Calculated properties

PBE0-D3(BJ)//ωB97X-D3(BJ) run on the gas-phase dissociative ionization e⁻ + CF3SO3H → CF3SO3 + H⁺ + 2 e⁻, parent molecule: trifluoromethanesulfonic acid (remark: not checked against measurements) finished: reaction threshold energy from thermochemistry at 0 K = 18.09 eV
PBE0-D3(BJ)//ωB97X-D3(BJ) run on the gas-phase dissociative ionization e⁻ + NiMe → Ni⁺ + CH3 + 2 e⁻ (remark: not checked against measurements; the double hybrid and the other functionals disagree) finished: reaction threshold energy from thermochemistry at 0 K = 10.23 eV
B2GP-PLYP-D3(BJ)//ωB97X-D3(BJ) run on ion-pair production in the gas phase (e + AlCl(NH2) → AlCl⁺ + NH2⁻ + e) (remark: not checked against measurements) finished: reaction threshold energy from thermochemistry at 0 K = 10.98 eV
r2SCAN-D4//ωB97X-D3(BJ) run on ion-pair production in the gas phase (e + NbF5(NH3) → NbF4(NH3)⁺ + F⁻ + e) (remark: not checked against measurements) finished: reaction threshold energy from thermochemistry at 0 K = 9.32 eV
r2SCAN-D4//ωB97X-D3(BJ) run on dissociative (e,2e) ionization of gas-phase YCl3(NH3) to NH3⁺ and neutral YCl3 (remark: not checked against measurements) finished: reaction threshold energy from thermochemistry at 0 K = 11.39 eV
CCSD(T)//ωB97X-D3(BJ) run on B⁺ + Br⁻ ion-pair channel in gas-phase electron–BBr collisions (remark: not checked against measurements) finished: reaction threshold energy from thermochemistry at 0 K = 9.29 eV
PBE0-D3(BJ)//ωB97X-D3(BJ) run on the gas-phase dissociative ionization e⁻ + AlFI → AlI⁺ + F + 2 e⁻ (remark: not checked against measurements) finished: reaction threshold energy from thermochemistry at 0 K = 13.30 eV
CCSD(T)//ωB97X-D3(BJ) run on gas-phase dissociative ionization e⁻ + SnH3(SMe) → SnH3⁺ + SMe + 2 e⁻ (remark: not checked against measurements) finished: reaction threshold energy from thermochemistry at 0 K = 10.54 eV
PBE0-D3(BJ)//ωB97X-D3(BJ) run on gas-phase dissociative ionization e⁻ + ScCl3(OMe2) → ScCl3⁺ + Me2O + 2 e⁻ (remark: not checked against measurements) finished: reaction threshold energy from thermochemistry at 0 K = 12.18 eV
PBE0-D3(BJ)//ωB97X-D3(BJ) run on dissociative electron attachment to gas-phase MoO2(NH2)2 producing MoO2(NH2)⁻ and NH2 (remark: not checked against measurements) finished: reaction threshold energy from thermochemistry at 0 K = 2.25 eV
r2SCAN-D4//ωB97X-D3(BJ) run on dissociative electron attachment to gas-phase WHF5 yielding H⁻ and WF5 (remark: not checked against measurements) finished: reaction threshold energy from thermochemistry at 0 K = 1.56 eV
B2GP-PLYP-D3(BJ)//ωB97X-D3(BJ) run on ionizing collision of an electron with a free SeOF molecule producing SeF + O⁺ + 2e (remark: not checked against measurements) finished: reaction threshold energy from thermochemistry at 0 K = 17.94 eV
ωB97M-V//ωB97X-D3(BJ) run on dissociative electron attachment to gas-phase SiH(OH)2 yielding H⁻ and Si(OH)2 (remark: not checked against measurements) finished: reaction threshold energy from thermochemistry at 0 K = 0.79 eV
ωB97M-V//ωB97X-D3(BJ) run on dissociative ionization of gaseous Zr(SH) by electron impact yielding Zr⁺ + SH + 2 e⁻ (remark: not checked against measurements; a ground state's spin is unsure; an atom's spin-orbit lowering may be too small; the neutral has a lower form) finished: reaction threshold energy from thermochemistry at 0 K = 9.97 eV
CCSD(T)//ωB97X-D3(BJ) run on gas-phase ion-pair formation e⁻ + PH2(vinyl) → PH2⁻ + C2H3⁺ + e⁻ (remark: not checked against measurements) finished: reaction threshold energy from thermochemistry at 0 K = 10.81 eV
r2SCAN-D4//ωB97X-D3(BJ) run on the gas-phase dissociative electron attachment e⁻ + SnH2(NMe3) → SnH(NMe3)⁻ (as loosely held pieces) + H (remark: not checked against measurements) finished: reaction threshold energy from thermochemistry at 0 K = 2.13 eV